Calculations on rhombohedral Ge₄SO₇ in R3 with MACE-MPA-0 (machine-learned potential) yield a Hill shear modulus of 64.97 GPa, a Young's modulus (Voigt–Reuss–Hill average) of 174.3 GPa, a C11 of 234.8 GPa, a C12 of 143.1 GPa, a C13 of 143.0 GPa and a C33 of 343.1 GPa.
Calculations on monoclinic SrSbO₃ in C2/m with DFT (LDA) yield a Hill shear modulus of 45.55 GPa, a Young's modulus (Voigt–Reuss–Hill average) of 123.2 GPa, a Poisson's ratio (Hill) of 0.352, a longitudinal sound velocity vl (polycrystalline) of 5.753 km s⁻¹ and an aggregate shear-wave velocity VS of 2.746 km s⁻¹.
With PET-MAD-S 1.6 (machine-learned potential), we obtain for BaSnAs in P21/m a Hill shear modulus of 17.79 GPa, a Young's modulus (Voigt–Reuss–Hill average) of 45.67 GPa, a Poisson's ratio (Hill) of 0.283, a longitudinal sound velocity vl (polycrystalline) of 3.253 km s⁻¹, an aggregate shear-wave velocity VS of 1.788 km s⁻¹ and a Debye characteristic temperature from elastic data of 185.2 K.
With SevenNet-0 (machine-learned potential), we obtain for orthorhombic HgZn₃Se₄ in Fmm2 (Amm2 order) a Hill shear modulus of 17.51 GPa, a Young's modulus (Voigt–Reuss–Hill average) of 47.19 GPa, a maximum zone-centre phonon frequency ω_max of the modelled cell of 201.2 1/cm, a relative energy vs. Pmm2 ordering of -0.761 meV/atom, a Poisson's ratio (Hill) of 0.348 and a longitudinal sound velocity vl (polycrystalline) of 3.584 km s⁻¹.